Calculations on the (N_i–N_i) defect complex in monoclinic HfO2 (P2_1/c) (energetically preferred configuration in each charge state) with HSE (remark: not checked against measurements) yield a transition level ε(2+/4+) measured from the VBM of 1.03 eV, a linear pressure coefficient of ε(+4/+2) − E_VBM of 8 meV/GPa and a d[EC − ε(+4/+2)]/dP of -7 meV/GPa.